First-principles data

[r2SCAN meta-GGA] NaCl-type lutetium monoselenide: ρ_calc = 9.51 g cm⁻³, signed distance to the hull of all other phases (positive above) = 48 meV atom⁻¹, cohesive energy Ec = 5.17 eV per atom, DOS(EF) = 0.47 per eV per atom
[r2SCAN meta-GGA] In5CoTm (P4/mmm): ρ_calc = 8.80 g cm⁻³, signed distance to the hull of all other phases (positive above) = 1 meV atom⁻¹, DOS(EF) = 0.34 per eV per atom
[r2SCAN+rVV10] Sr2TeF2 (I4/mmm): ρ_calc = 5.04 g cm⁻³, signed distance to the hull of all other phases (positive above) = 4 meV atom⁻¹, cohesive energy Ec = 5.01 eV per atom
[r2SCAN+rVV10] RhSbS (P213): ρ_calc = 7.71 g cm⁻³, signed distance to the hull of all other phases (positive above) = -135 meV atom⁻¹, cohesive energy Ec = 4.59 eV per atom; vs measured: density 7.79 g/cm³ (pyrite type, 298 K, ordered, X-ray density)
[r2SCAN+rVV10] Cs2Te (Fm-3m): ρ_calc = 3.76 g cm⁻³, signed distance to the hull of all other phases (positive above) = 20 meV atom⁻¹, cohesive energy Ec = 2.59 eV per atom; vs measured: Cs2Te (Pnma): density 4.3 g/cm³ (pycnometric)
[r2SCAN meta-GGA] Mn2B3 (Cmcm): ρ_calc = 5.79 g cm⁻³, signed distance to the hull of all other phases (positive above) = 36 meV atom⁻¹, cohesive energy Ec = 5.36 eV per atom, DOS(EF) = 0.43 per eV per atom
[r2SCAN meta-GGA] PaV3O6 (R3): ρ_calc = 6.91 g cm⁻³, signed distance to the hull of all other phases (positive above) = 43 meV atom⁻¹, cohesive energy Ec = 6.65 eV per atom
[r2SCAN meta-GGA] CuPd4Fe3 (P4/mmm): ρ_calc = 10.03 g cm⁻³, signed distance to the hull of all other phases (positive above) = 23 meV atom⁻¹, cohesive energy Ec = 4.41 eV per atom, DOS(EF) = 0.59 per eV per atom
[r2SCAN+U] CuLa3O6 (P2/m): ρ_calc = 6.43 g cm⁻³, signed distance to the hull of all other phases (positive above) = 8 meV atom⁻¹
[GGA-PBEsol] Cr3Si (Pm-3n): ρ_calc = 6.87 g cm⁻³, signed distance to the hull of all other phases (positive above) = -155 meV atom⁻¹, DOS(EF) = 0.65 per eV per atom; vs measured: density 6.4 g/cm³
[r2SCAN meta-GGA] IGZO (R3m): ρ_calc = 6.40 g cm⁻³, signed distance to the hull of all other phases (positive above) = 22 meV atom⁻¹, cohesive energy Ec = 4.46 eV per atom; vs measured: ZnInGaO4 (amorphous): density 5.9 g/cm³ (film, X-ray reflectivity)
[r2SCAN meta-GGA] MoTi (Cmmm): ρ_calc = 7.55 g cm⁻³, signed distance to the hull of all other phases (positive above) = 55 meV atom⁻¹, cohesive energy Ec = 5.22 eV per atom, DOS(EF) = 1.09 per eV per atom
[r2SCAN meta-GGA] Al2MgGeN4 (I-4): ρ_calc = 3.90 g cm⁻³, cohesive energy Ec = 5.12 eV per atom
[r2SCANh] Pd3BaP2 (C2/m): ρ_calc = 7.82 g cm⁻³, signed distance to the hull of all other phases (positive above) = 61 meV atom⁻¹
[DFT-LDA] RhTi3C2 (P63/mmc): ρ_calc = 6.62 g cm⁻³, signed distance to the hull of all other phases (positive above) = 40 meV atom⁻¹, DOS(EF) = 0.31 per eV per atom
[r2SCAN meta-GGA] Co2Sn3S3 (R-3): ρ_calc = 6.29 g cm⁻³, signed distance to the hull of all other phases (positive above) = -15 meV atom⁻¹, cohesive energy Ec = 3.91 eV per atom
[r2SCAN+U+rVV10] delafossite CuFeO2 (R-3m): ρ_calc = 5.54 g cm⁻³, signed distance to the hull of all other phases (positive above) = 10 meV atom⁻¹; vs measured: density 5.52 g/cm³ (delafossite, synthetic)
[r2SCAN meta-GGA] BeSiAsP (Cc): ρ_calc = 3.34 g cm⁻³, signed distance to the hull of all other phases (positive above) = 4 meV atom⁻¹, cohesive energy Ec = 4.05 eV per atom
[r2SCAN+U] Al2FeLi3O6 (C2/m): ρ_calc = 3.73 g cm⁻³, signed distance to the hull of all other phases (positive above) = 22 meV atom⁻¹
[r2SCAN meta-GGA] rock-salt yttrium(III) nitride (Fm-3m): ρ_calc = 5.83 g cm⁻³, cohesive energy Ec = 6.41 eV per atom; vs measured: density 5.9 g/cm³ (cubic, theoretical (fully dense) density), cohesive energy 1197 kJ/mol (heats of formation)
[r2SCAN meta-GGA] AuGa (Pm-3m): ρ_calc = 12.68 g cm⁻³, cohesive energy Ec = 3.12 eV per atom, DOS(EF) = 0.416 per eV per atom
[r2SCAN meta-GGA] Ti4GeSb2 (I4/mcm): ρ_calc = 6.33 g cm⁻³, signed distance to the hull of all other phases (positive above) = 39 meV atom⁻¹, cohesive energy Ec = 4.57 eV per atom, DOS(EF) = 0.77 per eV per atom
[r2SCAN meta-GGA] potassium scandium pyrophosphate (P21/c): ρ_calc = 2.74 g cm⁻³, signed distance to the hull of all other phases (positive above) = -34 meV atom⁻¹, cohesive energy Ec = 5.74 eV per atom
[r2SCAN meta-GGA] InLi2O2F (Pmmn), without spin polarization: ρ_calc = 4.87 g cm⁻³, cohesive energy Ec = 4.33 eV per atom